When the (211) surface of La₃Lu₂Al₃O₁₂ in No. 230 is calculated with DFT-r2SCAN, the surface energy γ is 1.66 J m⁻².

We ran DFT-HSE06 on Hg4Cd5ZnTe2S8 in C2 and found that its calculated minimum direct band gap is 0.95 eV.

When U₂CN₂ in No. 164 is calculated with DFT-r2SCAN, the ΔEf is -1.12 eV/atom.

When the (110) surface of KBaScWO₆ in No. 131 is calculated with DFT-r2SCAN, the surface energy γ is 1.11 J m⁻².

We ran DFT-r2SCAN on the (011) surface of Ba6ZnSnO2 in Amm2 (remark: on the first side of (011), N next to Ba, H to Ba and O) and found that its r2SCAN E_act for NH₃_ads dissociation is 0.40 eV and its transition-state energy ETS for dissociative adsorption of NH₃ (r²SCAN) is -0.25 eV.

When Ba₅PtTi₂₄O₅₄ in No. 25 is calculated with DFT-HSE06, the calculated E_gap with SO coupling is 3.02 eV.

We ran DFT-r2SCAN on ScInAl₂O₆ in No. 11 and found that its calculated density is 5.39 g/cm³, its energy relative to competing phases is 35 meV atom⁻¹ and its atomization energy per atom is 6.11 eV/atom.

We ran DFT-r2SCAN on Cu2MgTiO4 in C2/c and found that its mean atomic volume is 11.3 Å^3/atom.

We ran DFT-r2SCAN on Y₁₉Ir₄In₁₇ in No. 83 and found that its mean atomic volume is 25.3 Å^3/atom.

We ran DFT-r2SCAN on the (110) surface of Sc₂B₃C in No. 44 and found that its surface energy γ is 1.90 J m⁻².

We ran DFT-r2SCAN on the (110) surface of Ir2Cu2Zn3 in Ibam and found that its surface energy γ is 1.01 J m⁻².

We ran DFT-r2SCAN on the (110) surface of Na₂BeSiSe₄ in No. 5 and found that its surface energy γ is 0.31 J m⁻².